First-principles data

single Pb atom on freestanding monolayer 1H-WSe2 with one W and three adjacent Se atoms removed from the upper face by RPBE on r2SCAN+rVV10 geometries (remark: not checked against measurements; leaving the opening costs more) => top-to-bottom penetration barrier (Eb) from the as-landed adsorbed state 1.18 eV, permeation barrier through the sheet from the lower side, relative to the adsorption site where the atom lands 1.19 eV, barrier to cross the sheet from its most stable binding site 1.22 eV
reaction WH2Cp2(g) + 4 CH3CH2OH(g) → W(s) + 4 CH3CHO(g) + 5 C2H4(g) by CCSD(T) with measured sublimation enthalpies => ΔH_298K for the reaction 2.80 eV
Ta on Ti sites of the (113) twin boundary in the C54 polymorph of TiSi2, 1.4 solute atoms per nm², axes named a < b < c by PBEsol (remark: not checked against measurements; the solute's site lies off the boundary plane) => lowest segregation energy relative to the same kind of site in bulk TiSi2 (negative if bound) 0.12 eV
uptake of one C6H5NO2 molecule by [Zr(OH)4(H2O)2](aq) to produce [Zr(C6H4NO2)(OH)3(H2O)](aq) with loss of 2 H2O, ligand, in any protonation state: picolinate by r2SCAN-D4/SMD//B3LYP-D4 with 12 explicit outer waters (remark: not checked against measurements, and ωB97M-V/SMD's mean absolute error on binding constants is 2.5 log units) => base-10 logarithm of the equilibrium constant at 25 °C 5.9
anatase TiO2(101), fluorinated, with 5.2 terminal F and 5.2 bridging F nm⁻², etch step *TiF + HCl(g) → *TiF-Cl + H (on 1 O), where Cl is shared with Ti (HCl splitting its H-Cl bond), at a site with one Ti that starts bonded to O at 1.86, O at 1.93, O at 1.93, O at 1.96, O at 2.00 and F at 1.98 Å, 1.16 nm² cell by r2SCAN+rVV10 => calculated band gap of the thin slab before the reaction step, including surface states 2.93 eV, calculated band gap of the thin slab at the transition state, including surface states 1.83 eV, calculated bandgap of the thin slab with surface states in the adsorbed-product configuration 2.10 eV
hydroxylated monoclinic HfO2 (-111) facet with 2.3 terminal OH and 2.3 μ-OH groups per nm², surface Hf atom (bonded to 5 O, and to Cl of the adsorbate; 1.6 Å below the adsorbate-free surface's top heavy atom) beside intact adsorbed WCl6, surface coverage 0.76 nm⁻² by r2SCAN+rVV10 (remark: at best metastable, as a reacted form is lower; a bond of the surface opens) => shortest Hf–O bond 1.93 Å, largest bond length d(Hf–O) 2.17 Å, interatomic distance of the Hf-Cl bond (substrate to adsorbate) 2.60 Å
(101) surface of α-cristobalite SiO2 with 4.9 Q³ silanols/nm², band of the La-O stretch of O bonded to Hf and La (mixed with the skeletal bend at Hf bonded to three N and O; 2 modes per cell) at the reacting site after the step La-O-H* + Hf(NMe2)4 → La-O-Hf(NMe2)3* + HNMe2 (earlier: LaCp3 binds at O-H and loses Cp as CpH, then H2O replaces the grafted group's Cp with OH, releasing CpH (twice)), 1.6 nm² supercell by r2SCAN+rVV10 (remark: not checked against measurements; other bonds also changed, which the equation doesn't show; the product may have lower forms; less sure, as it couples to atoms that were held) => IIR per cell (E ⊥ surface) 14 km/mol
(3OH + H2O)/AlN(0001) with one adsorbate on each top-layer Al, surface O atom (bonded to 2 H and Al; donating an H bond to Cl, donating an H bond to O; level with the adsorbate-free surface's top heavy atom) beside intact adsorbed SiCl4, surface coverage 1.00 nm⁻² by HSE06 ΔSCF on r2SCAN+rVV10 geometries (remark: its lab check passed, but had no case like this; the slab has an unscreened polarization field; the surface is metastable, as it has a lower form; partly dissociated, with a bond stretched by over 18%; the slab's own field lowers the top's lines by roughly 0.55 eV against the substrate's; a bond of the surface opens) => O 1s BE (vs. E_vac of the adsorbate-free surface, one-point calibration to experiment) 537.87 eV